Computed values

Formula & Functional & 298 K reaction entropy at 1 bar [J/(mol K)] & Zero-point energy correction to the reaction enthalpy [kJ/mol] \\
\hline
gas-phase ligand exchange between NbCl₅ and Ga(CH₃)₃ to form Nb(CH₃)Cl₄ and Ga(CH₃)₂Cl & ωB97X-D3(BJ) & 15.0 & 2.1 \\